First-principles data

1. zinc-blende SeZn (F-43m, cubic): GW (G0W0@HSE06) computed smallest direct gap 2.920 eV; vs experiment: band gap 2.8 eV (bulk)
2. GaInO4Zn (R3m, rhombohedral), -3% biaxial strain in the (0001) plane: HSE06 computed band gap 2.98 eV; vs experiment: unstrained GaInO4Zn (phase not stated): band gap 3.4 eV
3. Co2NbZr2 (Immm, orthorhombic), +1.2% biaxial strain in the (001) plane: HSE06 density of states within about 0.2 eV of the Fermi level 0.590 states/eV per atom, energy relative to the unstrained cell 4.001 meV/atom, mean in-plane stress, positive in tension 3.345 GPa
4. CaCu2Si (P63/mmc, hexagonal): PBEsol phonon-limited resistivity at 300 K 12.0 μΩ cm
5. CuPt-ordered AlAs2Ga: r²SCAN lattice constant a 4.012 Å, lattice constant c 19.65 Å, density 4.485 g/cm³, mean distance to the nearest neighbour 2.455 Å, shortest distance from Ga to another atom 2.457 Å
6. Al2Ru4TaTi (P4/mmm, tetragonal): HSE06 formation energy -1.01 eV per atom
7. B2Co2La (Fddd, orthorhombic): HSE06 (remark: doubtful: it includes the strain energy of another functional's geometry) formation energy -0.21 eV per atom
8. BeZn2S3 (Imm2), at 3 GPa: DD-PBE0 computed smallest direct gap 4.526 eV
9. CdSe2TeZn2 (Cmc21, orthorhombic): PBEsol volume 25.9 Å³ per atom
10. AlFS (P3m1, trigonal): r²SCAN+rVV10 volume 18.9 Å³ per atom
11. AgIr7 (P4/mmm), -1.5% biaxial strain in the (110) plane: GFN1-xTB (tight binding) energy relative to the unstrained cell 6.711 meV/atom, mean in-plane stress, positive in tension -4.951 GPa
12. AuRhZr (I4mm, tetragonal): PBEsol computed band gap 0.00 eV